Calculations on Ta$_{2}$Pd$_{9}$Cu [No. 123] with r²SCAN yield a lightness (L*) of 83, an a* of 0.00, a CIELAB b* of 2 and a CIELAB chroma C* of 2.

With r²SCAN, we obtain for La5RuGa2 [Pbam] a lightness (L*) of 80, an a* of 0.00, a CIELAB b* of 2 and a CIELAB chroma C* of 2.